| Compound | Symmetry | Functional | Shear modulus (Hill average) [GPa] | Young's modulus (Hill average) [GPa] | Elastic constant C11 [GPa] | Elastic constant C12 [GPa] | Elastic constant C13 [GPa] | Elastic constant C33 [GPa] |
|---|---|---|---|---|---|---|---|---|
| WMoS2Se2 | P-6m2 | SevenNet-0+D3(BJ) (machine-learned potential) | 22.36 | 59.56 | 164.2 | 91.42 | 20.49 | 54.10 |